Q: What does PBEsol give for Zr2InS (R3m, #160)?
A: The cell volume per atom is 20.2 Å3/atom.

Task: estimate the optB86b-vdW result for CuLa2N2 (I4/mmm, #139).
Answer: cell volume per atom 17.2 Å3/atom